{"compound": "MgHo2GeO6(111) surface", "space_group": "P21/c", "method": "DFT (r2SCAN)", "remark": "4f levels left out", "ionization potential [eV]": 6.7}
{"compound": "CoNaRbO3", "space_group": "C2/c", "method": "r2SCAN+U", "remark": "without scattering by spins", "κL along a at 300 K (BTE, r2SCAN+U) [W/(m·K)]": 3.30, "lattice contribution to the thermal conductivity along b at 300 K (Peierls–Boltzmann equation, r2SCAN with a Hubbard U correction) [W/(m·K)]": 2.41, "c-axis lattice thermal conductivity at 300 K from the Boltzmann transport equation with r2SCAN+U [W/(m·K)]": 6.08, "largest principal value of the r2SCAN+U BTE lattice thermal conductivity tensor at 300 K [W/(m·K)]": 6.37, "orientation-averaged κph at 300 K with all elements monoisotopic (Boltzmann transport, r2SCAN with a Hubbard U correction) [W/(m·K)]": 3.88}